Simulation summary

Calculations on a free-standing (001) film of 6 cation layers cut from antipolar orthorhombic (Pbca) ZrO2 (indexed on a 10.1 × 5.3 × 5.1 Å cell, bare, doped with 1 Sr for Zr and 1 O vacancy per 53 Å² cell, dopants in the second cation layer) with LDA on r2SCAN+rVV10 geometries (remark: the same calculation in r2SCAN+rVV10 missed its lab check; includes a lasting rearrangement of the host; the doped film is only metastable with the dopants in the middle; includes a rearrangement of a face with the dopants in the middle) yield a segregation energy from the film's middle (negative if favorable) of -1.064 eV per Sr.